First-principles data

compound & symmetry & case & functional & remark & E_surf [J m⁻²] \\
\hline
Al6CuRh5 & Immm, no. 71 & (001) slab, film thickness 6.4 Å & SevenNet-l3i5 (machine-learned potential) & - & 1.53 \\
La3Al3Si & Imm2 & (010) surface, 4.4 Å film & r2SCAN & - & 1.13 \\
LiNbOsSn & F-43m & (110) surface, 11.1 Å film & r2SCAN & - & 2.07 \\
Rb2OsCl4Br2 & I4/mmm & (100) surface, 10.7 Å film & SevenNet-l3i5 (machine-learned potential) & - & 0.06 \\
Ce2Fe2O3S2 & I4/mmm, no. 139 & (100) slab, film thickness 5.8 Å & PBEsol & - & 1.03 \\
Au4In2SbSn & I4/mmm, no. 139 & (100) slab, film thickness 5.6 Å & PBEsol & - & 0.50 \\
Hf4ZrC5 & I4/mmm & (110) surface, 9.2 Å film & HSE06 & doubtful: it includes the strain energy of another functional's geometry & 1.85 \\
Rh3Ta & P63/mmc, no. 194 & (0001) slab, film thickness 13.3 Å & PBEsol & - & 2.75 \\
AlCCo2Y & Cmcm, no. 63 & (100) slab, film thickness 3.8 Å & PBEsol & - & 2.06 \\
RbSTl & P3m1, no. 156 & (11-20) slab, film thickness 6.4 Å & HSE06 & - & 0.20 \\
GeRh2SiSr & P4/nmm, no. 129 & (110) slab, film thickness 4.2 Å & r2SCAN & - & 1.12 \\
GeO2 & Cc, no. 9 & (010) slab, film thickness 8.9 Å & PBEsol & doubtful: the cell isn't fully relaxed & 0.66 \\
GeMg2Se4 & I-42m, no. 121 & (101) slab, film thickness 15.7 Å & HSE06 & - & 0.31 \\
AgNiSc2 & P4/mmm, no. 123 & (110) slab, film thickness 6.7 Å & LDA & doubtful: it includes the strain energy of another functional's geometry & 1.41 \\
Ag2CdSiS2Se2 & Fmm2 & (110) surface, 8.5 Å film & optPBE-vdW & doubtful: it includes the strain energy of another functional's geometry & 0.70 \\
AlHf5Pb2 & I4/mcm, no. 140 & (101) slab, film thickness 7.4 Å & HSE06 & doubtful: it includes the strain energy of another functional's geometry & 1.62 \\
MoP2V & P-3m1, no. 164 & (10-10) slab, film thickness 10.9 Å & r2SCAN & - & 1.73 \\
Co8Cu & I4/mmm, no. 139 & (001) slab, film thickness 7.0 Å & MEAM (force field) & - & 2.09 \\
2H-AlCuO2 & P63/mmc, no. 194 & (10-10) slab, film thickness 12.3 Å & PBEsol+U & doubtful: it includes the strain energy of another functional's geometry & 1.29 \\
Ge2NiSr & Cmcm, no. 63 & (001) slab, film thickness 4.2 Å & PBEsol & - & 1.01 \\
Pd3CuGa2 & P4/mmm & (110) surface, 4.4 Å film & PBEsol & - & 1.19 \\
Al3InN4 & R3m, no. 160 & (11-20) slab, film thickness 4.8 Å & SevenNet-0 (machine-learned potential) & - & 1.64 \\
Cd4HgS3Te2 & Cm & (010) surface, 4.3 Å film & SCAN+rVV10 & doubtful: it includes the strain energy of another functional's geometry & 0.33 \\
BaRh2Zn & R3m, no. 160 & (11-20) slab, film thickness 10.9 Å & MS-B86bl & doubtful: it includes the strain energy of another functional's geometry & 1.11 \\